Simulation summary

Q: What does r²SCAN give for tetragonal Sc4Co3Cu intermetallic (P4/mmm, #123)?
A: The Im ε_inter at ħω = 0.5 eV is 30, the Im ε_inter at ħω = 0.75 eV is 18, the Im ε_inter at ħω = 1 eV is 18, the Im ε_inter at ħω = 1.25 eV is 18, the Im ε_inter at ħω = 1.5 eV is 14 and the Im ε_inter at ħω = 2 eV is 14.